Simulation summary

Task: estimate the PBEsol+DMFT result for TaNbC in P31m, no. 157.
Answer: largest long-lived d-shell local moment in the paramagnetic state 0.079 Bohr magnetons, max. d-shell μ_inst 1.689 Bohr magnetons and QP mass enhancement 1.044